Calculated properties

[r²SCAN] trigonal Pd2In3 (space group P-3m1): Bader partial charge averaged over Pd sites = -0.75 e, Bader partial charge averaged over In sites = 0.50 e